HSE06+SOC run on Na2S4O6·2H2O (C2), CB electrons finished: Seebeck coefficient at 300 K and a carrier concentration of 1e+18 cm⁻³ = -688 uV/K, Seebeck coefficient at 300 K and a carrier concentration of 1e+19 cm⁻³ = -490 uV/K, Seebeck coefficient at 300 K and a carrier concentration of 1e+20 cm⁻³ = -290 uV/K, Seebeck coefficient at 300 K and a carrier concentration of 1e+21 cm⁻³ = -76 uV/K
r2SCAN+SOC run on Ag3Sn2Ge3P6 (I-43m), p-type conduction (remark: The undoped crystal's own electrons and holes change the coefficient by 10 μV/K or more up to 10¹⁸ per cm³ at 300 K, up to 10²⁰ at 600 K and up to 10²⁰ at 900 K, and the second set's often at heavier doping and lower temperature too. Those values, of which some even have their sign reversed, hang on the gap, and on giving electrons and holes the same relaxation time. r2SCAN usually makes a gap too narrow. HSE06 gives these bands a gap of 0.49 eV) finished: Seebeck coefficient at 300 K and a carrier concentration of 1e+18 cm⁻³ = 560 uV/K, Seebeck coefficient at 300 K and a carrier concentration of 1e+19 cm⁻³ = 431 uV/K, Seebeck coefficient at 300 K and a carrier concentration of 1e+20 cm⁻³ = 231 uV/K, Seebeck coefficient at 300 K and a carrier concentration of 1e+21 cm⁻³ = 36 uV/K
HSE06+SOC run on BaHf(BO3)2 (R-3c), CB electrons finished: Seebeck coefficient at 300 K and a carrier concentration of 1e+18 cm⁻³ = -524 uV/K, Seebeck coefficient at 300 K and a carrier concentration of 1e+19 cm⁻³ = -327 uV/K, Seebeck coefficient at 300 K and a carrier concentration of 1e+20 cm⁻³ = -142 uV/K, Seebeck coefficient at 300 K and a carrier concentration of 1e+21 cm⁻³ = -37 uV/K
HSE06+SOC run on Zr2Ni2InBi (I-42d), CB electrons finished: Seebeck coefficient at 300 K and a carrier concentration of 1e+18 cm⁻³ = -524 uV/K, Seebeck coefficient at 300 K and a carrier concentration of 1e+19 cm⁻³ = -328 uV/K, Seebeck coefficient at 300 K and a carrier concentration of 1e+20 cm⁻³ = -150 uV/K, Seebeck coefficient at 300 K and a carrier concentration of 1e+21 cm⁻³ = -35 uV/K
HSE06+SOC run on Ba3Mg2Cu2P4 (P-3m1), electrons finished: Seebeck coefficient at 300 K and a carrier concentration of 1e+18 cm⁻³ = -562 uV/K, Seebeck coefficient at 300 K and a carrier concentration of 1e+19 cm⁻³ = -364 uV/K, Seebeck coefficient at 300 K and a carrier concentration of 1e+20 cm⁻³ = -169 uV/K, Seebeck coefficient at 300 K and a carrier concentration of 1e+21 cm⁻³ = -52 uV/K
r2SCAN+SOC run on RbSbBrF3 (P-1), CB electrons finished: Seebeck coefficient at 300 K and a carrier concentration of 1e+18 cm⁻³ = -506 uV/K, Seebeck coefficient at 300 K and a carrier concentration of 1e+19 cm⁻³ = -310 uV/K, Seebeck coefficient at 300 K and a carrier concentration of 1e+20 cm⁻³ = -137 uV/K, Seebeck coefficient at 300 K and a carrier concentration of 1e+21 cm⁻³ = -54 uV/K